Formula & Symmetry & System & Method & Result \\
\hline
RuB2 & Pmmn & - & HISS & mean density of states in a window of roughly ±0.4 eV centred on E$_{F}$ 0.117 states/eV per atom \\
Nb3Mo9Al4 & P-4m2 & neutral Mo-on-Al antisite (next to 10 Mo and 2 Nb), 32-atom cell, from the pure elements & GGA-PBEsol & ΔE$_{f}$ 1.27 eV \\